DFT results

Formula  Symmetry  Functional  Remark  ΔEf [eV atom⁻¹]
Ca2CuRh3  R-3m  optB88-vdW  doubtful: it includes the strain energy of another functional's geometry  -0.5
Cu2Se3Si  Imm2  DFT (PBEsol)  -  -0.3
AlCdInSeTe3  P1  rev-vdW-DF2  doubtful: it includes the strain energy of another functional's geometry  -0.5
Ag2Al2SSe3  C2  r2SCAN+D3(BJ)-ATM  doubtful: it includes the strain energy of another functional's geometry  -0.8